crystal	symmetry	functional	net magnetic moment [μB per atom]
Tl2InTaTe4	I-42m	r2SCAN+rVV10	0.00
Sc₂Ti₂NbC₂N₃	R3̄m, #166	DFT-PBEsol	0.00
CuGaCl₄	P4̄2c, #112	DFT (r2SCAN)	0.00
Mg₂SnSb₂	P3̄m1, #164	r2SCAN+rVV10	0.00